DFT results

Q: What does r2SCAN+U, with Eu²⁺ and U = 5 eV give for orthorhombic In2PdEu (Cmcm)?
A: The Eg (r2SCAN+U, 4f electrons included) is 0.00 eV.

Experimentally, Ag4GeS4 (phase not stated) has a formation enthalpy of -235 kJ/mol (298 K, EMF).
Task: estimate the DFT-PBE result for tetragonal Ag4GeS4 (I-4).
Answer: formation enthalpy -0.16 eV atom⁻¹